First-principles data

intermetallic Sr2IrNi (space group R3m), substitutional Pd impurity at the Ir site (PdIr), 1-in-7 replacement by MS0 → density of electronic states g(E) within roughly 0.4 eV on either side of the Fermi level 1.035 states/eV per atom
intermetallic PtIn5 (space group P2_1/m) by HISS → density of electronic states g(E) within roughly 0.4 eV on either side of the Fermi level 0.331 states/eV per atom
S4TeZr (space group C2/m), 2D slab, 3 layers thick by MS-B86bl → electron affinity χ 4.55 eV
BiO8SbY2 (space group Cmmm), neutral Bi-on-Y antisite defect (BiY), 24-atom supercell, elemental reference states by r²SCAN → defect formation energy 7.01 eV
intermetallic Pd2NiSn (space group P4/mmm) by vdW-DF-C09 (remark: doubtful: the average over energy may be far from the value at the Fermi level itself, and can even change the other way) → density of electronic states g(E) within roughly 0.4 eV on either side of the Fermi level 0.649 states/eV per atom
intermetallic TaNi4Al5 (space group P4/mmm) by PET-OMat-S (machine-learned potential) → cell volume per atom 12.9 Å3/atom
Fe3PtNi2, (110) film, about 7 Å thick (on the ordered crystal's own axes), with W for the outermost Fe by r²SCAN → work function φ 4.72 eV
BaZnAlSi2 (space group I-4m2), Co substituting for Si, 25% Co by OFR2 → density of electronic states g(E) within roughly 0.4 eV on either side of the Fermi level 0.465 states/eV per atom
intermetallic PuGa2 (space group Fd-3m) by HSE06 → density of electronic states g(E) within roughly 0.4 eV on either side of the Fermi level 0.659 states/eV per atom, spin polarisation near the Fermi level 54.68 %, largest local magnetic moment (spin contribution) 5.240 μ_B
BaAu2Si (barium gold silicide) (space group I4_1/amd), (110) surface plane, 3.8 Å thick film by LDA → electron affinity χ 3.60 eV
intermetallic V2WMo2(0001) surface (space group R-3m), 17.7 Å thick film by PBEsol → work function φ 4.02 eV
intermetallic Sc2FeIn(110) surface (space group P4/mmm), 4.5 Å thick film by TASK → work function φ 2.85 eV